First-principles data

- potassium hexahydro-closo-hexaborate (K2B6H6) [Fm-3m]: r2SCAN bulk over shear modulus 1.96, longitudinal sound speed 4.54 km/s, transverse sound speed 2.50 km/s, mean sound speed 2.79 km/s, Debye temperature 362 K, minimum lattice thermal conductivity 1.0 W/(m K)
- BaSr2AsN [P4/mmm]: HSE06 computed band gap 0.50 eV
- CaRhIn2 [Cmcm]: r2SCAN permittivity at 633 nm (ε1) -4.1, permittivity at 633 nm (ε2) 11
- K2LiEuI6 [Fm-3m]: r2SCAN+U mean spins with what they induce (Eu) 6.09 μB
- PaS2Cl [Cmcm]: r2SCAN+rVV10 shifted to the HSE06 gap refractive index at 589 nm (along a) 3.43, refractive index at 589 nm (along b) 2.83, refractive index at 589 nm (along c) 3.69
- MnIn2F6 [P-1]: r2SCAN+U net moment 0.00 μB per atom
- SrCaSi3 [Cmcm]: r2SCAN computed band gap 0.00 eV
- Cu8Au2Ge [C2/m]: r2SCAN energy of formation 0.04 eV per atom
- KGdTe4 [P4/nbm], recoil-free γ-ray resonance absorption by gadolinium-155: r2SCAN+rVV10 isomer shift against a source in SmPd3 (Gd) 0.61 mm/s, quadrupole coupling (Gd) 1.45 mm/s, field gradient Vzz (Gd) 3.29 ×10²¹ V/m², field gradient's asymmetry (Gd) 0.00
- Na6NpO6 [R-3]: r2SCAN+U quadrupole coupling size (O) 1.62 MHz, highest NQR line (O) 0.467 MHz
- LaBrCl2 [P2_1/m]: r2SCAN+rVV10 energy above hull 0.0 meV/atom, cohesive energy 4.77 eV/atom, density 4.35 g/cm³
- Tl2Te2O5 [P2_1/c]: r2SCAN+rVV10 energy of formation -1.07 eV per atom
- BaRh12B6 [R-3m]: r2SCAN permittivity at 633 nm (ε1) -3.9, permittivity at 633 nm (ε2) 22
- Pt2AuAl2 [P4/mbm]: r2SCAN field gradient Vzz (Al) 2.46 ×10²¹ V/m², field gradient's asymmetry (Al) 0.90, quadrupole coupling size (Al) 8.72 MHz, highest NQR line (Al) 2.34 MHz
- Cs4Sc6CCl13 [I4_1/amd]: r2SCAN+rVV10 net moment 0.04 μB per atom
- Sc4SiSe3 [I4/mmm]: r2SCAN mean interband ε2 from 800 to 2500 nm 9.2
- CaCu2Sn2 [C2/m]: r2SCAN electrons per atom (filled shells, Cu 3d) 9.8, band centre from the Fermi level (filled shells, Cu 3d) -3.28 eV, electrons per atom (filled shells, Sn 5s) 1.6, band centre from the Fermi level (filled shells, Sn 5s) -7.40 eV, electrons per atom (filled shells, Sn 5p) 3.3, band centre from the Fermi level (filled shells, Sn 5p) -2.79 eV
- HfNi3 [P6_3/mmc]: r2SCAN states at the Fermi level 0.27 per eV per atom
- Sr3CaMn3TiO12 [Pma2]: r2SCAN+U mean Bader charge (Sr) 1.62 e, mean Bader charge (Ca) 1.63 e, mean Bader charge (Mn) 2.02 e, mean Bader charge (Ti) 2.37 e, mean Bader charge (O) -1.24 e
- NiCo4VS8 [R3m]: r2SCAN elastic constant (C11) 223 GPa, elastic constant (C12) 83.1 GPa, elastic constant (C13) 76.8 GPa, elastic constant (C33) 194 GPa, elastic constant (C44) 61.3 GPa, elastic constant (C14) 1.8 GPa
- Na2TlAlO4 [I-4]: r2SCAN nearest neighbours (Al–O) 1.77 Å, nearest neighbours (Tl–O) 2.15 Å, nearest neighbours (Na–O) 2.27 Å
- CsLaMgI6 [P312]: r2SCAN+rVV10 shifted to the HSE06 gap refractive index at long wavelengths 1.87, electronic permittivity 3.50, refractive index at 589 nm 1.93, birefringence at long wavelengths 0.034, birefringence at 589 nm 0.043, Abbe number 19
- germanium monosulfide (GeS) [P4/m]: r2SCAN r2SCAN gap without the coupling 1.19 eV [observed: GeS (Pnma): band gap = 1.6 eV]
- Tl2PdF4 [C2/m]: r2SCAN energy above hull 20 meV/atom, cohesive energy 3.41 eV/atom, density 7.37 g/cm³, formation energy with spin-orbit coupling -1.671 eV/atom
- Ba3Mg2Al7 [R-3m]: r2SCAN absorption of a small sphere in water (400 to 700 nm) 14 μm²/μm³, absorption of a small sphere in water (700 to 1350 nm) 4.4 μm²/μm³
- CaNi2As2 [I4/mmm]: r2SCAN states at the Fermi level per eV per atom of its element (Ca 3d) 0.25, states at the Fermi level per eV per atom of its element (Ni 3d) 0.62, states at the Fermi level per eV per atom of its element (As 4s) 0.033, states at the Fermi level per eV per atom of its element (As 4p) 0.30
- Ca2AgGe2 [P4/mbm]: r2SCAN field gradient Vzz (Ge) -13.2 ×10²¹ V/m², field gradient's asymmetry (Ge) 0.13, quadrupole coupling size (Ge) 62.6 MHz, highest NQR line (Ge) 10.4 MHz
- C11H19NO [P-1]: r2SCAN+rVV10 electrons per atom (filled shells, N 2p) 3.7, band centre from the valence band top (filled shells, N 2p) -5.75 eV
- Sr2Ir3PtGe4 [P-4m2]: r2SCAN interband ε2 (0.5 eV) 67, interband ε2 (0.75 eV) 49, interband ε2 (1 eV) 45, interband ε2 (1.25 eV) 41, interband ε2 (1.5 eV) 27, interband ε2 (2 eV) 11
- Cu6TaVSe8 [P-4m2]: r2SCAN computed band gap 1.10 eV
- Ca2Pt6Si3 [P-62m]: r2SCAN mean Bader charge (Ca) 1.44 e, mean Bader charge (Pt) -1.12 e, mean Bader charge (Si) 1.28 e
- Hf4Ir3Cu [I4/mmm]: r2SCAN interband ε2 (0.5 eV) 56, interband ε2 (0.75 eV) 44, interband ε2 (1 eV) 41, interband ε2 (1.25 eV) 38, interband ε2 (1.5 eV) 26, interband ε2 (2 eV) 15